First-principles data

(0001) surface of β-Si3N4 terminated by NH2 (6.0 nm⁻²) and NH (6.0 nm⁻²), etch step (*N)2(*NH)Si(SH) + HF(g) + H2O(g) → (*N)2(*NH)SiF + H2O(g) + H2S(g) (HF replacing SH, with H2O as the proton's relay), 1.50 nm² supercell by HSE06-D3(BJ)//r2SCAN+rVV10 => calculated band gap of the thin slab before the reaction step, including surface states 4.36 eV, slab HOMO energy vs. vacuum before the reaction step -5.16 eV, lowest unoccupied level of the slab relative to the vacuum level before reaction -0.80 eV, calculated transition-state bandgap of the thin slab with surface states 4.29 eV, calculated thin-slab E_gap incl. surface states after reaction and desorption of any volatile product 4.30 eV, vacuum-aligned highest occupied level of the product slab, free of gaseous products -5.04 eV
Si(100)-(2×1), with one F on each dimer atom, etch step (*Si)2SnF2 + HF(g) → (*Si)SnF3 + *SiH (HF breaking the Sn-Si back bond; once the site has reacted with 1 F2; Sn in place of the reacting Si atom), 1.18 nm² cell by HSE06-D3(BJ)//r2SCAN+rVV10 (remark: its k-points omit Γ, so the gap may be too wide) => calculated band gap of the thin slab before the reaction step, including surface states 1.85 eV, slab HOMO energy vs. vacuum before the reaction step -7.28 eV, lowest unoccupied level of the slab relative to the vacuum level before reaction -5.43 eV, calculated transition-state bandgap of the thin slab with surface states 1.65 eV, calculated gap between the highest occupied and lowest unoccupied levels of the thin slab with adsorbed products, including surface states 2.02 eV
H-terminated Si0.5Ge0.5(100)-(2×1) with one H per dimer atom, etch step (*Ge)(*GeH)(*Si)SiF + HF(g) → (*Ge)(*GeH)SiF2 + *SiH (HF breaking the Si-Si back bond), central Si, starting bonds to F/Si/Ge/Ge = 1.61/2.36/2.40/2.46 Å, dissociation of the 2.36 Å bond, 1.22 nm² per cell by HSE06-D3(BJ)//r2SCAN+rVV10 (remark: its k-points omit Γ, so the gap may be too wide; one random arrangement of the alloy) => calculated band gap of the thin slab before the reaction step, including surface states 2.02 eV, slab HOMO energy vs. vacuum before the reaction step -5.45 eV, lowest unoccupied level of the slab relative to the vacuum level before reaction -3.44 eV, calculated transition-state bandgap of the thin slab with surface states 2.09 eV, calculated gap between the highest occupied and lowest unoccupied levels of the thin slab with adsorbed products, including surface states 2.16 eV
amorphous SiO2 functionalized with Si-CH3 at 4.1 groups per nm², etch step (*O)3Si(CH3) + H2O(g) → (*O)3Si(OH) + CH4(g) (H2O replacing CH3), reacting Si initially has nearest neighbors O at 1.61, 1.64 and 1.66 Å and C at 1.84 Å and loses its bond to the one at 1.84 Å, 1.45 nm² cell by r2SCAN+rVV10 (remark: may include the release of crowding strain; one patch of a glass that a learned potential made; one site of one small amorphous model) => calculated thin-slab E_gap incl. surface states after reaction and desorption of any volatile product 5.99 eV
amorphous Si2N2O terminated with 1.7 NH2, 3.4 OH and 3.4 NH groups per nm², etch step (*NH)2(*O)Si(OH) + HF(g) + NH3(g) → (*NH)2(*O)SiF + H2O(g) + NH3(g) (HF replacing OH, with NH3 as the proton's relay), 1.18 nm² slab cell, reaction at the Si with starting bonds of 1.62 and 1.66 Å to O and 1.70 and 1.73 Å to N, of which the 1.62 Å one is cleaved by HSE06-D3(BJ)//r2SCAN+rVV10 (remark: one patch of a glass that a learned potential made; one site of one small amorphous model; the surface is metastable, as it has a lower form) => calculated band gap of the thin slab before the reaction step, including surface states 5.19 eV, slab HOMO energy vs. vacuum before the reaction step -6.25 eV, lowest unoccupied level of the slab relative to the vacuum level before reaction -1.06 eV
4H-SiC(0001) with all surface Si atoms passivated by one OH each, etch step (*C)3Si(OH) + HF(g) + H2O(g) → (*C)2SiF(OH) + *CH + H2O(g) (HF breaking the Si-C back bond, with H2O as the proton's relay), 0.98 nm² supercell by r2SCAN+rVV10 (remark: on the hexagonally stacked one of this polytype's two terraces) => calculated band gap of the thin slab before the reaction step, including surface states 2.78 eV, calculated thin-slab E_gap incl. surface states after reaction and desorption of any volatile product 2.73 eV
unpassivated (100) surface of germanium with p(2×2)-ordered asymmetric dimers, etch step Br2(g) → 2 Br (each on 1 Ge) (Br2 breaking its Br-Br bond), 1.28 nm² supercell by r2SCAN+rVV10 (remark: its k-points omit Γ, so the gap may be too wide) => calculated band gap of the thin slab before the reaction step, including surface states 0.41 eV, calculated gap between the highest occupied and lowest unoccupied levels of the thin slab with adsorbed products, including surface states 0.50 eV
clean GaN(10-10), etch step (*Cl)2(*N)GaCl → the surface without it + GaCl3(g) (GaCl3 leaving; once the site has reacted with 3 Cl2), 0.99 nm² supercell by HSE06-D3(BJ)//r2SCAN+rVV10 => calculated band gap of the thin slab before the reaction step, including surface states 2.33 eV, slab HOMO energy vs. vacuum before the reaction step -6.49 eV, lowest unoccupied level of the slab relative to the vacuum level before reaction -4.17 eV, calculated thin-slab E_gap incl. surface states after reaction and desorption of any volatile product 2.52 eV, vacuum-aligned highest occupied level of the product slab, free of gaseous products -5.87 eV, lowest unoccupied orbital energy ε_LUMO of the slab relative to E_vac (post-step, any volatile product removed) -3.35 eV
AlN(0001) surface with three quarters of its outermost Al atoms capped by OH and the remainder by H2O, etch step *Al + *OH + HF(g) + NH3(g) → *Al-F + H2O(g) + NH3(g) (HF turning OH into H2O, with NH3 as the proton's relay), 1.00 nm² supercell by HSE06-D3(BJ)//r2SCAN+rVV10 (remark: one edge is a state of the slab's back; other bonds change too; the polar slab has an unscreened field; the surface is metastable, as it has a lower form) => calculated thin-slab E_gap incl. surface states after reaction and desorption of any volatile product 3.95 eV, vacuum-aligned highest occupied level of the product slab, free of gaseous products -7.57 eV, lowest unoccupied orbital energy ε_LUMO of the slab relative to E_vac (post-step, any volatile product removed) -3.62 eV
4H-SiC(11-20):H surface, neutral Sn atom on Si's site, 1.07 nm² surface cell by HSE06-D3(BJ)//r2SCAN+rVV10 (remark: its k-points omit Γ, so the gap may be too wide) => calculated gap of the thin slab with its surface states (with Sn in the third atomic layer) 4.10 eV, highest occupied level of the slab (with Sn in the third atomic layer, relative to vacuum) -5.82 eV, lowest unoccupied level of the slab (with Sn in the third atomic layer, relative to vacuum) -1.72 eV, calculated gap of the thin slab with its surface states (with Sn in the fourth atomic layer) 4.10 eV, highest occupied level of the slab (with Sn in the fourth atomic layer, relative to vacuum) -5.79 eV, lowest unoccupied level of the slab (with Sn in the fourth atomic layer, relative to vacuum) -1.70 eV